Calculated properties

Q: What does LDA give for tetragonal double perovskite WZnSr2O6 (100) (5.5 Å thin film)?
A: The ionization energy is 4.90 eV.

Task: estimate the HISS result for GdKS2 (11-20) (R-3m) (6.1 Å thin film).
Answer: ionization energy 4.99 eV

Task: estimate the HSE06 result for the (100) surface of InGa3Al2P6 (C2) (11.7 Å film).
Answer: ionization energy 5.94 eV

Task: estimate the r2SCAN+D3(BJ)-ATM result for a 2D form of Pt2SnO6 (C2/m) (1L).
Answer: ionization energy 7.33 eV

Q: What does LDA give for Ag3AsS4 (100) (Pmn21) (7.7 Å thin film)?
A: The ionization energy is 6.05 eV.

Q: What does BEEF-vdW give for ZnCaP (110) (C2/m) (7.4 Å thin film)?
A: The ionization energy is 4.08 eV.

Task: estimate the r2SCAN+rVV10+SOC result for a 2D form of TiBr2 (C2/m) (2 ML).
Answer: ionization energy 4.52 eV

Q: What does HSE12s give for the (11-20) surface of Rb2NaRhBr6 (P-3m1) (11.0 Å film)?
A: The ionization energy is 7.07 eV.

Task: estimate the r2SCAN result for AgNaC2 (110) (P4/mmm) (13.1 Å thin film).
Answer: ionization energy 5.32 eV

Q: What does r2SCAN+rVV10 give for FeBaO6I (11-20) (P312) (5.2 Å thin film) (remark: not the ground state)?
A: The ionization energy is 6.10 eV.

Task: estimate the r2SCAN+rVV10 result for a selenium atom occupying a bromine lattice site in a sheet of CaOBr (1/8 substitution) (remark: doubtful).
Answer: ionization energy 6.95 eV

Q: What does r2SCAN+D4 give for the (110) surface of BaSiF6 (Fm-3m) (15.1 Å film)?
A: The ionization energy is 7.69 eV.

Task: estimate the r2SCAN result for the (010) surface of MgCdS2 (Pna21) (4.1 Å film).
Answer: ionization energy 6.64 eV

Q: What does PBEsol+D3 give for ordered In0.5Al0.5Sb (100) (P-4m2) (11.2 Å thin film)?
A: The ionization energy is 4.53 eV.

Q: What does LDA give for the (100) surface of CuAsTe3 (Cmc21) (8.5 Å film)?
A: The ionization energy is 4.74 eV.

Task: estimate the r2SCAN result for Mg2C3 (100) (C2/m) (9.3 Å thin film).
Answer: ionization energy 4.15 eV

Task: estimate the r2SCAN result for a (110) thin film of B4CO4 (with a thickness of about 12 Å, orientation given in the ordered crystal's own axes).
Answer: ionization energy 7.22 eV

Q: What does TASK give for InSc2N3 (100) (P4/nmm) (9.6 Å thin film)?
A: The ionization energy is 3.09 eV.

Q: What does r2SCAN+D3(BJ) give for a 2D form of Ga3TeSeS (Cm) (2 ML) (remark: doubtful)?
A: The ionization energy is 5.15 eV.

Q: What does optPBE-vdW give for GaAsO4 (110) (C2221) (10.0 Å thin film)?
A: The ionization energy is 8.24 eV.

Q: What does TASK give for a (110) film of BaPdS2 (about 11 Å thick, with Ca for the outermost Ba)?
A: The ionization energy is 4.18 eV.

Q: What does TASK give for the (010) surface of CsHgBrI2 (P21/m) (10.1 Å film)?
A: The ionization energy is 6.33 eV.